Simulation summary

amorphous Si3N4 with 4.3 NH2 and 4.3 NH per nm², surface N atom (bonded to H and Si, and to Si of the adsorbate; 0.2 Å below the adsorbate-free surface's top heavy atom) beside reacted SiF4 (split into F3Si (on N) and F (on Si)), coverage 0.86 per nm² / r2SCAN+rVV10 (remark: one small patch, and a learned potential made the glass; the surface is metastable, as it has a lower form; other products may be lower) / bonded N–H distance 1.01 Å / bonded N–Si distance 1.73 Å / substrate–adsorbate bond distance d(N–Si) 1.67 Å
amorphous SiO2 with 4.1 OH groups/nm², N atom (in C7H18NSi, which has no bond to the surface; bonded to H, 2 C and Si; donating an H bond to O) of reacted trimethyl(pyrrolidino)silane (turned into C7H18NSi (with H from the slab, with no bond to the surface)), 0.69 nm⁻² coverage / r2SCAN+rVV10 (remark: one small patch, and a learned potential made the glass; the surface is metastable, as it has a lower form; other products may be lower) / bonded N–H distance 1.11 Å / min. N-C bond distance 1.50 Å / max. N-C bond distance 1.51 Å / bonded N–Si distance 1.82 Å / hydrogen-bond distance from the donated H to the O acceptor 1.46 Å / perpendicular height above the outermost heavy atom of the adsorbate-free substrate 0.8 Å